r²SCAN gives amorphous Zr46La24Hf21Al9 oxide (remark: a learned potential made the glass) a total dielectric constant (electronic + ionic) of 22.026. r²SCAN gives glassy Ta–Zn–Ti–O (23.5 at.% Ta, 6 at.% Zn, 1.9 at.% Ti and 68.6 at.% O) (remark: a learned potential made the glass) a total dielectric constant (electronic + ionic) of 17.944. r²SCAN gives glassy Ta–Ge–O (23 at.% Ta, 6.5 at.% Ge and 70.5 at.% O) (remark: a learned potential made the glass) a total dielectric constant (electronic + ionic) of 15.758. r²SCAN gives amorphous Y34Hf33Si33 oxide (remark: a learned potential made the glass) a total dielectric constant (electronic + ionic) of 12.513. r²SCAN gives glassy Al–Si–O–N (20.4 at.% Al, 18.8 at.% Si, 46.2 at.% O and 14.6 at.% N) (remark: a learned potential made the glass) a total dielectric constant (electronic + ionic) of 7.730. r²SCAN gives amorphous In53Sn47 oxide (remark: a learned potential made the glass) a total dielectric constant (electronic + ionic) of 15.877. r²SCAN predicts that glassy Al–Nb–O (36.7 at.% Al, 2.3 at.% Nb and 60.9 at.% O) (remark: a learned potential made the glass) has a total dielectric constant (electronic + ionic) of 8.957. r²SCAN gives amorphous Nb66Si21Hf13 oxide (remark: a learned potential made the glass) a total dielectric constant (electronic + ionic) of 15.404. r²SCAN gives amorphous Al50Si50 oxynitride with 9% N (remark: a learned potential made the glass) a total dielectric constant (electronic + ionic) of 6.626. r²SCAN gives glassy Sn–Zn–In–O (27 at.% Sn, 5 at.% Zn, 3.6 at.% In and 64.4 at.% O) (remark: a learned potential made the glass) a total dielectric constant (electronic + ionic) of 15.602. r²SCAN predicts that amorphous Al59Mg41 oxide (remark: a learned potential made the glass) has a total dielectric constant (electronic + ionic) of 9.551. r²SCAN predicts that glassy GeTeSeS (atomic ratio Ge:Te:Se:S = 27:26:26:21) (remark: a learned potential made the glass) has a total dielectric constant (electronic + ionic) of 10.773.